{"formula": "CaScAu4Al2", "sg": "R-3m", "case": "Si substituting for Al, 1 in 8", "xc": "PBEsol", "remark": "doubtful", "substitution energy [eV]": 0.8}
{"formula": "chalcopyrite CuGaTe2", "sg": "#122", "case": "Cl substitutional on Te, 1 out of 16", "xc": "PET-OMAD-S+D3(BJ) (machine-learned potential)", "substitution energy [eV]": 0.3}
{"formula": "Ta2PdS6", "sg": "#12", "case": "In substitutional on Pd, 1 out of 5", "xc": "r2SCAN", "remark": "doubtful: it includes the strain energy of another functional's geometry", "substitution energy [eV]": 0.6}
{"formula": "MgIn8", "sg": "#139", "case": "Zn substitutional on Mg, 1 out of 4", "xc": "PBEsol", "substitution energy [eV]": 0.6}